Formula  Symmetry  Method  Electronic permittivity by r2SCAN
B-Nb2O5  -  r2SCAN  5.53
sulvanite-type Cu3VTe4  -  r2SCAN  10.09
monoclinic thallium indium sulfide TlIn5S6  P21/m, no. 11  r2SCAN  7.41
rhombohedral magnesium zinc titanium oxide MgZnTi2O6  R3, no. 146  r2SCAN  4.86